Calculated properties

Within PBEsol+DMFT at 600 K with a fixed double counting, paramagnetic, KCo2Se2 (I4/mmm, no. 139) (double counting: fixed, kelvin: 600) is found to have a DMFT quasiparticle mass enhancement m*/m_b of 4.5, a Sommerfeld parameter γ per f.u. in dynamical mean-field theory (DMFT) of 83.1 mJ/(mol K²), a largest dynamically screened local magnetic moment along a single axis in the paramagnetic phase (DMFT) of 1.6 μB and a largest single-axis instantaneous local moment from dynamical mean-field theory of 1.92 μB.

Ti3Se4 (P6_3/m, no. 176) was studied in PBEsol+DMFT at 600 K with a fixed double counting, paramagnetic, where its DMFT quasiparticle mass enhancement m*/m_b equals 1.3, its Sommerfeld parameter γ per f.u. in dynamical mean-field theory (DMFT) equals 8.7 mJ/(mol K²), its largest single-axis instantaneous local moment from dynamical mean-field theory equals 1.61 μB and its largest dynamically screened local magnetic moment along a single axis in the paramagnetic phase (DMFT) equals 0.2 μB.

Within PBEsol+DMFT at 600 K, paramagnetic, SrLaNiO4 (I4mm, no. 107) is found to have a DMFT quasiparticle mass enhancement m*/m_b of 2.4, a Sommerfeld parameter γ per f.u. in dynamical mean-field theory (DMFT) of 7.8 mJ/(mol K²), a largest single-axis instantaneous local moment from dynamical mean-field theory of 1.35 μB, a largest dynamically screened local magnetic moment along a single axis in the paramagnetic phase (DMFT) of 0.6 μB and a DMFT-calculated electronic gap of the paramagnet of 0.0 eV.

lanthanum chromate(V) (LaCrO4) (P2_1/c, no. 14) (double counting: fixed, kelvin: 600) was studied in PBEsol+DMFT at 600 K with a fixed double counting, paramagnetic, where its DMFT quasiparticle mass enhancement m*/m_b equals 2.1, its Sommerfeld parameter γ per f.u. in dynamical mean-field theory (DMFT) equals 59.3 mJ/(mol K²), its largest dynamically screened local magnetic moment along a single axis in the paramagnetic phase (DMFT) equals 0.9 μB and its largest single-axis instantaneous local moment from dynamical mean-field theory equals 1.80 μB.

Within PBEsol+DMFT at 600 K with a fixed double counting, paramagnetic, K2CoAs2 (Amm2, no. 38) (double counting: fixed, kelvin: 600) is found to have a DMFT quasiparticle mass enhancement m*/m_b of 2.5, a Sommerfeld parameter γ per f.u. in dynamical mean-field theory (DMFT) of 44.4 mJ/(mol K²), a largest dynamically screened local magnetic moment along a single axis in the paramagnetic phase (DMFT) of 0.9 μB and a largest single-axis instantaneous local moment from dynamical mean-field theory of 1.54 μB.

Within PBEsol+DMFT at 600 K, paramagnetic, NiSBr (Pmmn) is found to have a DMFT quasiparticle mass enhancement m*/m_b of 1.2, a Sommerfeld parameter γ per f.u. in dynamical mean-field theory (DMFT) of 5.0 mJ/(mol K²), a largest single-axis instantaneous local moment from dynamical mean-field theory of 1.07 μB, a largest dynamically screened local magnetic moment along a single axis in the paramagnetic phase (DMFT) of 0.1 μB and a DMFT-calculated electronic gap of the paramagnet of 0.0 eV.

SrCoN (Pbcm, no. 57) (double counting: fixed, kelvin: 600) was studied in PBEsol+DMFT at 600 K with a fixed double counting, paramagnetic, where its DMFT quasiparticle mass enhancement m*/m_b equals 3.1, its Sommerfeld parameter γ per f.u. in dynamical mean-field theory (DMFT) equals 25.2 mJ/(mol K²), its largest dynamically screened local magnetic moment along a single axis in the paramagnetic phase (DMFT) equals 1.0 μB and its largest single-axis instantaneous local moment from dynamical mean-field theory equals 1.70 μB.

BaMnN2 (Cmce) was studied in PBEsol+DMFT at 600 K, paramagnetic, where its DMFT quasiparticle mass enhancement m*/m_b equals 1.8, its Sommerfeld parameter γ per f.u. in dynamical mean-field theory (DMFT) equals 16.3 mJ/(mol K²), its largest single-axis instantaneous local moment from dynamical mean-field theory equals 2.11 μB, its largest dynamically screened local magnetic moment along a single axis in the paramagnetic phase (DMFT) equals 0.8 μB and its DMFT-calculated electronic gap of the paramagnet equals 0.0 eV.